{"formula": "Q³ α-cristobalite SiO2(101) surface (4.9 SiOH nm⁻²)", "case": "band of the C-C stretch of CH bonded to two C and Ru (mixed with the skeletal bend at CH bonded to two C and Ru; bend of CH bonded to two C and Ru; the lower in wavenumber of 2 such; one mode per cell) at the reacting site after the step Ru(chd)(CO)3 → Ru(chd)(CO)2* + CO (chd = 1,3-cyclohexadiene), 1.6 nm² cell", "xc": "PBEsol", "remark": "the product may have lower forms", "mean length of the stretching bonds [Å]": 1.433}